Calculated properties

rhombohedral β-CuCNS, Al atom occupying a C lattice site, 1 out of 13 by DFT (LDA) → net spin magnetisation per cell 1 μ_B, maximum local spin moment 0.598 μ_B
TiPdAl (space group P63/mmc) by DFT-PBEsol → cell volume per atom 14.9 A^3/atom
trigonal Cu<sub>2</sub>Al<sub>3</sub> (space group P-3m1, trigonal), Ge atom occupying an Al lattice site (6-fold site), 1 out of 18 by HSE12s → mean density of states in a window of roughly ±0.4 eV centred on E<sub>F</sub> 0.237 states/eV per atom
hexagonal Zr<sub>5</sub>GeSb<sub>3</sub> (space group P6<sub>3</sub>/mcm, hexagonal) by r2SCAN+SOC → mean density of states in a window of roughly ±0.4 eV centred on E<sub>F</sub> 0.450 states/eV per atom
monoclinic MgHgSe<sub>2</sub> (space group Cm, monoclinic) by DFT-PBEsol → Voigt–Reuss–Hill shear modulus 14.28 GPa, Hill Young's modulus E<sub>H</sub> 39.03 GPa, Voigt-Reuss-Hill Poisson ratio ν<sub>VRH</sub> 0.367, speed of sound (longitudinal, polycrystalline) 3.427 km/s, speed of sound (shear waves, polycrystal) 1.573 km/s, Debye temperature (elastic) 174.7 K
Ta3WCu4Al4 (space group Cm), neutral Ta vacancy (next to 5 Al, 7 Cu, 3 Ta and 1 W), 36-atom cell, from the pure elements by DFT-HSE06 (remark: doubtful: it includes the strain energy of another functional's geometry) → ΔE<sub>f</sub> 3.85 eV
monoclinic Na<sub>4</sub>Al<sub>3</sub>GaP<sub>4</sub>H<sub>4</sub> (space group Cm, monoclinic) by DFT-PBEsol → calculated energy gap 1.98 eV
monoclinic Ta<sub>2</sub>PdSe<sub>6</sub> (space group C2/m, monoclinic), Hf atom occupying a Ta lattice site, 1 out of 6 by revTPSS → mean density of states in a window of roughly ±0.4 eV centred on E<sub>F</sub> 0.239 states/eV per atom
monoclinic Hf<sub>3</sub>VS<sub>2</sub>Se<sub>6</sub> (space group Cm, monoclinic), two-dimensional (2D) nanosheet, 1-layer-thick film by r2SCAN+D3(BJ) → net magnetization 0.09 μ_B/atom
monoclinic Ag<sub>3</sub>Au<sub>5</sub>Sn<sub>8</sub> (space group C2/m, monoclinic) by rMS-RPBEl (remark: doubtful: it includes the strain energy of another functional's geometry) → mixing enthalpy with respect to P63/mmc AuSn and P63/mmc AgSn -8.216 meV per atom
CsCl-type RuAl, Sb atom occupying an Al lattice site, doped with 6.25% antimony by DFT-r2SCAN → mean density of states in a window of roughly ±0.4 eV centred on E<sub>F</sub> 0.684 states/eV per atom
tetragonal HfTiAg<sub>2</sub> (space group P4mm, tetragonal) by DFT-PBEsol → enthalpy of formation -0.10 eV per atom
CaAg2Se2 (space group P-3m1), (11-20) surface, 8.6 Å film by DFT-HSE06 → electron affinity (EA) 3.45 eV
cubic TiIrPdCu(110) surface (space group F-43m, cubic), film thickness 4.3 Å by DFT-PBEsol → E<sub>surf</sub> 2.08 J/m2
CaYPt2 (space group P4/mmm) by DFT-PBEsol → elastic tensor component C<sub>13</sub> 65.94 GPa, elastic tensor component C<sub>33</sub> 132.2 GPa, elastic tensor component C<sub>44</sub> 40.02 GPa, Voigt-Reuss-Hill Poisson ratio ν<sub>VRH</sub> 0.315, speed of sound (longitudinal, polycrystalline) 3.677 km/s, speed of sound (shear waves, polycrystal) 1.911 km/s
monoclinic Nb<sub>4</sub>WGe<sub>3</sub> (space group C2/c, monoclinic) by DFT-HSE06 (remark: doubtful: the average over energy may be far from the value at the Fermi level itself, and can even change the other way) → mean density of states in a window of roughly ±0.4 eV centred on E<sub>F</sub> 0.429 states/eV per atom